compound & case & method & remark & result \\
\hline
amorphous In-Ga-Zn oxide (In:Ga:Zn = 1:3:6) & O atom (bonded to 1 Ga and 2 Zn at 1.90 to 2.01 Å), defect-free, quenched sample 6 & HSE06 on r²SCAN geometries & such values missed their lab check; a learned potential made the glass & ¹⁷O C_Q 5.09 MHz \\
diamond (carbon) & substitutional hafnium atom (HfC), charge -1, spin 1/2, about D2d symmetry, nucleus: C with 4 C at 1.54 Å, 5.28 Å from the atom with the most spin, mean of 8 alike & DD-PBE0 on HSE06 geometries & - & ¹³C Fermi contact term a 4.54 MHz; anisotropic ¹³C HFC A_aniso (A∥ = A_iso + 2A_aniso) 0.09 MHz; Voronoi spin population of the atom 0.002 electrons \\